Calculated properties

PET-OMat-S (machine-learned potential) gives antifluorite dimagnesium silicide (under uniaxial strain of +3% in the [001] direction) a strain energy Es of 6.638 meV atom⁻¹ and a uniaxial stress σ (positive in tension) of 3.119 GPa.
PBE predicts that GaAl2N3 (P3m1) (-3% biaxial strain in the (0001) plane) has a strain energy Es of 30.88 meV atom⁻¹ and an avg. in-plane stress (+ = tension) of -15.36 GPa.
PET-MAD-S 1.6 (machine-learned potential) gives body-centered tetragonal indium metal ([001]–[100] shear strain: +3%) a strain energy Es of 0.239 meV atom⁻¹ and a tangential stress of 0.106 GPa.
MACE-MPA-0 (machine-learned potential) gives alpha-alane (aluminium hydride) (biaxially strained by +2% in the (10-10) plane, cell otherwise fixed) a strain energy Es of 2.653 meV atom⁻¹ and an avg. in-plane stress (+ = tension) of 2.260 GPa.
Stillinger-Weber (force field) predicts that cadmium(II) telluride (biaxially strained by +3.6% in the (001) plane, cell otherwise fixed) has a strain energy Es of 16.94 meV atom⁻¹ and an avg. in-plane stress (+ = tension) of 2.057 GPa.
PET-OMAD-S (machine-learned potential) predicts that rock-salt lead monoselenide (No. 225) (+2.25% (001) biaxial strain) has a strain energy Es of 10.84 meV atom⁻¹ and an avg. in-plane stress (+ = tension) of 2.561 GPa.
PET-MAD-S 1.6 (machine-learned potential) gives zinc-blende InP (F-43m) (+0.75% biaxial strain in the (001) plane) a strain energy Es of 0.695 meV atom⁻¹ and an avg. in-plane stress (+ = tension) of 0.580 GPa.
PW91 gives ZrPtGe (No. 216) (under uniaxial strain of -2% in the [110] direction) a strain energy Es of 4.057 meV atom⁻¹ and a uniaxial stress σ (positive in tension) of -3.205 GPa.